Fe2NiP (I-4): theory against experiment

Lattice constant c
- calculated, DFT (PBE): 4.369 Å
- calculated, r2SCAN meta-GGA: 4.403 Å
- lab: 4.462 Å (rhabdite, Ni3P type, single crystal, natural meteorite crystal, X-ray diffraction)

Lattice constant a
- calculated, DFT (PBE): 8.975 Å
- calculated, r2SCAN meta-GGA: 8.989 Å
- lab: 9.04 Å (rhabdite, Ni3P type, single crystal, natural meteorite crystal, X-ray diffraction)